DFT results

atomic N on the Al-terminated NiAl(100) surface, the most weakly bound atom of an adsorbed layer of 10.6 N atoms/nm² (7 per cell), with the others left on the surface, most stable site by rev-vdW-DF2 -> ν_min(N) (lowest of 3 modes, fixed host) 331 cm-1, middle of the three vibrational frequencies of N (host atoms fixed) 613 cm-1, highest of three vibrational eigenfrequencies with only the N atom free to move 714 cm-1